Task: estimate the HSE06 result for Al on Si's site next to Mg on Si's site in α-quartz SiO2 in P3221 (remark: Al_Si–Mg_Si(-3) may not be converged).
Answer: transition level above valence band (-2/-3) 4.92 eV and transition level below conduction band (-2/-3) 2.86 eV

Task: estimate the r²SCAN result for a T′-phase neodymium cuprate(001) slab (top layer half a plane of CuO2, then Nd).
Answer: outer atoms move out from slab middle (Cu) -0.04 Å and outer atoms move out from slab middle (O) -0.33 Å

Task: estimate the r²SCAN result for CuAu-ordered InGaP2 in P-4m2.
Answer: nearest neighbours (Ga–P) 2.39 Å and nearest neighbours (In–P) 2.53 Å

Task: estimate the r²SCAN result for the (001) surface of Y3Cu2 in Cmmm (ending in YCu2 over 2 Y and, on the other side, ending in 2 Y over YCu2).
Answer: mean surface energy 1.19 J/m² and mean tensile surface stress averaged over directions 1.1 N/m

Task: estimate the r²SCAN result for orthorhombic Ba2Zn2F9 in Pnma.
Answer: nearest neighbours (Zn–F) 1.89 Å and nearest neighbours (Ba–F) 2.68 Å

Q: What does r2SCAN with HSE06 band edges give for a V_O center in trigonal Cu2ScGaO4 in P-3m1 (Wyckoff 2d, x = 1/3, y = 2/3, z = 0.42) (remark: further charges may be stable)?
A: The zero phonon line (electron capture at charge +1) is 1.76 eV, the relaxation energy (electron capture at charge +1) is 0.56 eV, the mean phonon energy (electron capture at charge +1) is 35 meV, the lower bound on the Huang Rhys factor (electron capture at charge +1) is 16.0, the classical barrier to nonradiative capture (electron capture at charge +1) is 0.64 eV and the emission peak if radiative (electron capture at charge +1) is 1.20 eV.

Q: What does r2SCAN with HSE06 band edges give for F on O's site in Ba2In2O5 in Ima2 (site 8c at 0.01 0.75 0.25) (remark: further charges may be stable)?
A: The transition level above valence band (+1/0) is 2.17 eV and the transition level below conduction band (+1/0) is 0.02 eV.

Q: What does HSE06 give for the (10-2) surface of Na4Fe2O5 in P21/c (ending in O over Na2FeO, from the bulk band edges)?
A: The ionization potential is 5.14 eV.